Simulation summary

monoclinic strontium gallium tungsten oxide (Sr₂GaWO₆) (P2₁/c), (10-2) face, terminated by a half-occupied layer of Ga over O, from the bulk band edges by HSE06 hybrid DFT -> IP 3.8 eV
monoclinic Cu₂CdSiTeS₃ (Cm), (111) face, terminated by S over Si, from the bulk band edges by r2SCAN meta-GGA -> IP 5.1 eV
Mn2Sn3O8 (C2/m), (110) surface, ending in O over O and Mn, from the bulk band edges by HSE06 hybrid DFT -> IP 6.8 eV
monoclinic niobium oxide (Nb₃O₅) (Cc), (102) face, terminated by Nb₃O₅ over Nb₃O₅, from the bulk band edges by HSE06 hybrid DFT -> IP 4.8 eV
orthorhombic strontium indium phosphide (Sr₃In₂P₄) (Pnnm), (110) face, terminated by P over In, Sr and P, from the bulk band edges by HSE06 hybrid DFT -> IP 4.5 eV
orthorhombic yttrium oxyfluoride (Pnma), (101) face, terminated by F over F, from the bulk band edges by HSE06 hybrid DFT -> IP 7.9 eV
hexagonal Ba₂Mn₂Sb₂O (P6₃/mmc), (0001) face, terminated by BaO over Mn, from the bulk band edges by r2SCAN+rVV10 -> IP 1.9 eV
Na2Se2 (P63/mmc), (10-10) surface, ending in Na (out of NaSe2) over 2 Se (out of NaSe2) and 2 Na, from the bulk band edges by HSE06 hybrid DFT -> IP 3.8 eV